Computed values

DFT (PBEsol) gives BiS₅Sc₃Se (P2₁/m, monoclinic) an effective mass of electrons of 1.13 m_0.

PET-MAD-S 1.6 (machine-learned potential) predicts that a (100) slab of AsBiSr₃ (Pmmn, orthorhombic) (7.2 Å film) has a surface energy per unit area of 0.74 J/m².

HLE17 predicts that Ga₄V₂Zr (I4/mmm, tetragonal) has a density of states within about 0.4 eV of the Fermi energy of 0.558 states/eV per atom.

HSE06 hybrid DFT gives a (100) slab of GeO₈Ti₂Zr (Cmm2, orthorhombic) (9.7 Å film) a calculated smallest valence-to-conduction band gap at the same k-point of 2.953 eV.